r²SCAN predicts that Ti4Rh3 (space group R-3) has a lattice constant a of 11.59 Å and a lattice constant c of 5.349 Å.

r²SCAN gives a Zr substitutional on Nb in orthorhombic NbPd2 (space group Immm, no. 71) (1 of 9 replaced) a lattice constant a of 2.854 Å, a lattice constant b of 3.911 Å, a lattice constant c of 8.452 Å, a mean distance from the doped site to its 12 nearest neighbours of 2.839 Å and a change in volume per atom of 0.954 %.

r²SCAN predicts that cubic Mg2Ge has a lattice constant a of 6.367 Å, a density of 3.120 g/cm³, a mean distance to the nearest neighbour of 2.757 Å and a mean distance from Mg to its 4 nearest neighbours of 2.757 Å. As measured, Mg2Ge (Fm-3m) has a = 6.39 Å and a density of 3.09 g/cm³ (298 K).

r²SCAN gives a Sr substitutional on Ca in tetragonal BaCaFe2O6 (space group P4/mmm, no. 123) (1 of 4 replaced) a lattice constant a of 3.863 Å, a lattice constant c of 7.693 Å, a mean distance from the doped site to its 12 nearest neighbours of 2.697 Å and a change in volume per atom of 0.733 %.

r²SCAN predicts that tetragonal ScZrAl (space group I4mm, no. 107) has a lattice constant a of 3.185 Å, a lattice constant c of 12.40 Å, a density of 4.308 g/cm³, a mean distance to the nearest neighbour of 2.985 Å and a shortest distance between two atoms of 2.975 Å.

HSE gives trigonal MgCd2S2Te (space group P3m1, no. 156) a lattice constant a of 4.265 Å, a lattice constant c of 10.55 Å, a density of 4.404 g/cm³, a mean distance to the nearest neighbour of 2.581 Å and a shortest distance between two atoms of 2.539 Å.

r²SCAN predicts that a C substitutional on N in hexagonal Ti3GeN2 (space group P6_3/mmc, no. 194) (1 of 16 replaced) has a lattice constant a of 3.005 Å, a lattice constant c of 17.86 Å, a mean distance from the doped site to its 6 nearest neighbours of 2.107 Å and a change in volume per atom of 0.327 %.

r²SCAN predicts that trigonal InAlAsSb (space group P3m1, no. 156) has a lattice constant a of 4.321 Å and a lattice constant c of 14.26 Å.

GGA-PBEsol gives an Al substitutional on B (next to 1 B and 8 Fe) in orthorhombic Fe6B2Ge (space group Immm, no. 71) (1 of 8 replaced) a lattice constant a of 6.647 Å, a lattice constant b of 6.957 Å, a lattice constant c of 7.810 Å, a mean distance from the doped site to its 9 nearest neighbours of 2.276 Å and a change in volume per atom of 3.497 %.

r²SCAN predicts that monoclinic Mg2Zn3Al2 (space group C2/m, no. 12) has a lattice constant a of 9.155 Å, a lattice constant b of 4.090 Å, a lattice constant c of 6.327 Å, a density of 4.233 g/cm³, a mean distance to the nearest neighbour of 2.766 Å and a β of the conventional cell of 98.40 °.

r²SCAN predicts that a Ge substitutional on In (site 2 of 6) in monoclinic In6NP3As2 (space group Pm, no. 6) (1 of 12 replaced) has a lattice constant a of 7.118 Å, a lattice constant b of 4.106 Å, a lattice constant c of 10.01 Å, a mean distance from the doped site to its 4 nearest neighbours of 2.436 Å and a change in volume per atom of -0.958 %.

r²SCAN gives a substitutional Y dopant (12-fold site) in cubic Cr (space group Pm-3n, no. 223) (1 of 32 replaced) a lattice constant a of 4.567 Å, a mean distance from the doped site to its 12 nearest neighbours of 2.725 Å and a change in volume per atom of 3.956 %.